Crystal; Space group; Case; Theory; Remark; Result
CaPt3P; I4mm, tetragonal; -; MACE-MPA-0 (machine-learned potential); -; cell volume per atom 17.8 Å³ per atom
Mo3Ru; P4/mmm; -; HSE12s+SOC; -; "density of states N(E) averaged over approximately EF ± 0.2 eV 0.964 states/eV per atom; mean carrier speed at the Fermi energy 3.956 10⁵ m/s"
YGaAl2N4; Cm, monoclinic; in the ScGaAl2N4 lattice; r²SCAN; -; "mean nearest-neighbor separation 1.897 Å; average distance from the Y site to its 4 nearest neighbors 2.124 Å"
K2Li4BiSb; Pmm2, orthorhombic; -; GGA-PBEsol; doubtful; "direction-averaged optical dielectric constant 7.468; directionally averaged long-wavelength refractive index 2.733"
ordered Y3MgAl0.5In1.5; I4mm, tetragonal; -; GGA-PBEsol; -; cell volume per atom 25.3 Å³ per atom
YCd2BiO6; R3, rhombohedral; -; HISS; -; theoretical bandgap 3.73 eV
TiAl; P21/m; -; rev-vdW-DF2; -; density of states N(E) averaged over approximately EF ± 0.2 eV 1.010 states/eV per atom
Hf3SnO8; P-43m, cubic; in the Hf3GeO8 lattice; DD-RSH-CAM; -; theoretical direct band gap 7.008 eV
LuInSe2; R3m; +1% biaxial strain in the (0001) plane; r2SCAN+rVV10; -; cell volume per atom 27.4 Å³ per atom
Sr3AsIBr2; P4/mmm; -; GGA-PBEsol; -; theoretical bandgap 1.15 eV
MgSbO2F; P2_1/m, monoclinic; -1% strain applied along the [001] axis; BEEF-vdW; -; "strain energy per atom 0.358 meV per atom; uniaxial normal stress (compression negative) -0.730 GPa"
Ca2VO4; I4/mmm, tetragonal; -; GGA-PBEsol; -; cell volume per atom 11.6 Å³ per atom